First-principles data

Compound; Symmetry; System; Theory; Remark; Local Arrhenius slope −kB ∂ln D/∂(1/T) at 300 °C for net-transport, non-tracer D of whole formula units along c [eV]; Base-10 logarithm of the formula-unit diffusion coefficient for net, non-tracer transport parallel to c, in cm²/s, at 100 °C; Base-10 logarithm of the formula-unit diffusion coefficient for net, non-tracer transport parallel to c, in cm²/s, at 300 °C; Base-10 logarithm of the formula-unit diffusion coefficient for net, non-tracer transport parallel to c, in cm²/s, at 400 °C
Al₃Ni; Pnma; Ni-rich by 0.2 at.%; RPBE + transition-state theory with r2SCAN vibrations; "the same calculation in r2SCAN missed its lab check on diffusion in compounds; leaves out a mechanism that could be faster; a lower path may exist"; 1.60; -24.2; -16.6; -14.5